{"compound": "V₅RuGe₂", "space_group": "#115", "method": "OFR2", "density of electronic states g(E) within roughly 0.2 eV on either side of the Fermi level [states/eV per atom]": 0.544}
{"compound": "Ca₂PdAu₃In₂", "space_group": "#156", "system": "1 GPa", "method": "HSE", "density of electronic states g(E) within roughly 0.2 eV on either side of the Fermi level [states/eV per atom]": 0.378}
{"compound": "Ge₃Si₄", "space_group": "#166", "method": "vdW-DF-cx", "density of electronic states g(E) within roughly 0.2 eV on either side of the Fermi level [states/eV per atom]": 0.361}
{"compound": "V₂ZnO", "space_group": "#63", "method": "GGA-PBEsol", "density of electronic states g(E) within roughly 0.2 eV on either side of the Fermi level [states/eV per atom]": 0.576}
{"compound": "MoRu₆", "space_group": "#12", "system": "-2.4% isotropic strain within the (001) plane", "method": "LDA", "density of electronic states g(E) within roughly 0.2 eV on either side of the Fermi level [states/eV per atom]": 1.028}
{"compound": "HfSc₂Pt₂Ag₃", "space_group": "#38", "system": "10 GPa", "method": "GGA-PBEsol", "density of electronic states g(E) within roughly 0.2 eV on either side of the Fermi level [states/eV per atom]": 0.550}
{"compound": "CsCl-type uranium arsenide", "method": "HSE", "density of electronic states g(E) within roughly 0.2 eV on either side of the Fermi level [states/eV per atom]": 0.499, "spin polarization near the Fermi level [%]": 84.94, "maximum site-projected spin moment [μB]": 2.539, "measured": "UAs (NaCl type, Fm-3m): ordered moment = 1.9 μB (for U, type f1 magnetic phase, neutron diffraction)"}
{"compound": "TiMoAs₂", "space_group": "#26", "method": "HSE", "density of electronic states g(E) within roughly 0.2 eV on either side of the Fermi level [states/eV per atom]": 0.276}
{"compound": "ordered Cd₀.₅Hg₀.₅Se", "space_group": "#123", "method": "r²SCAN+D3(BJ)", "density of electronic states g(E) within roughly 0.2 eV on either side of the Fermi level [states/eV per atom]": 0.295, "avg. Fermi velocity v_F [10⁵ m/s]": 5.239}
{"compound": "TaTcIrGa", "space_group": "#131", "method": "optB88-vdW", "density of electronic states g(E) within roughly 0.2 eV on either side of the Fermi level [states/eV per atom]": 0.146}
{"compound": "FeCoB₂", "space_group": "#38", "system": "+3% isotropic strain within the (100) plane", "method": "LDA", "density of electronic states g(E) within roughly 0.2 eV on either side of the Fermi level [states/eV per atom]": 0.682, "avg. Fermi velocity v_F [10⁵ m/s]": 2.075, "spin polarization near the Fermi level [%]": -27.35, "maximum site-projected spin moment [μB]": 0.902}
{"compound": "iron palladium (FePd)", "space_group": "#221", "method": "GGA-PBEsol", "remark": "not the ground state", "density of electronic states g(E) within roughly 0.2 eV on either side of the Fermi level [states/eV per atom]": 1.436, "avg. Fermi velocity v_F [10⁵ m/s]": 2.734, "spin polarization near the Fermi level [%]": -86.51, "maximum site-projected spin moment [μB]": 3.079, "measured": "FePd (CuAuI type, P4/mmm): ordered moment = 2.85 μB (for Fe)"}
{"compound": "Ir₂CuAl₄", "space_group": "#166", "method": "LAK", "density of electronic states g(E) within roughly 0.2 eV on either side of the Fermi level [states/eV per atom]": 0.230}
{"compound": "HgTi₂C", "space_group": "#166", "method": "SCAN", "density of electronic states g(E) within roughly 0.2 eV on either side of the Fermi level [states/eV per atom]": 0.450, "avg. Fermi velocity v_F [10⁵ m/s]": 3.810}
{"compound": "CoCu", "space_group": "#221", "method": "SCAN", "density of electronic states g(E) within roughly 0.2 eV on either side of the Fermi level [states/eV per atom]": 0.841, "avg. Fermi velocity v_F [10⁵ m/s]": 3.785, "spin polarization near the Fermi level [%]": -65.31, "maximum site-projected spin moment [μB]": 1.814}
{"compound": "PtCo₂", "space_group": "#227", "method": "GGA-PBEsol", "density of electronic states g(E) within roughly 0.2 eV on either side of the Fermi level [states/eV per atom]": 1.408, "spin polarization near the Fermi level [%]": -82.92, "G_Hill [GPa]": 82.84, "isotropic Young's modulus in the Voigt–Reuss–Hill (VRH) scheme [GPa]": 223.6, "stiffness matrix element C11 [GPa]": 334.6, "stiffness matrix element C12 [GPa]": 203.9}